Task: estimate the PBE+D3(BJ) result for orthorhombic W2Se3Te (Imm2, No. 44) (biaxially strained by -1.5% in the (010) plane).
Answer: total energy per atom referenced to zero strain 6.459 meV/atom and mean in-plane stress (negative in compression) -3.308 GPa

Task: estimate the r²SCAN result for w-BN (ε_[0001] = +1%, uniaxial).
Answer: total energy per atom referenced to zero strain 1.784 meV/atom and uniaxial tensile stress (negative in compression) 10.17 GPa

Q: What does PBEsol+D3(BJ) give for rhombohedral In2Ga2Sb3P (R3m, No. 160) (+2% biaxial strain in (0001), no Poisson relaxation) (remark: doubtful: it includes the strain energy of another functional's geometry)?
A: The total energy per atom referenced to zero strain is 35.88 meV/atom.

Task: estimate the DFT-LDA result for marcasite-type OsP2 (ε_[100] = +1%, uniaxial).
Answer: total energy per atom referenced to zero strain 1.594 meV/atom and uniaxial tensile stress (negative in compression) 3.576 GPa